TiMoPtAl$_5$ (Pmm2, No. 25)
functional: PET-OMat-S (machine-learned potential)
lowest optical-branch frequency at the BZ center (negative for an imaginary mode): 88.80 cm-1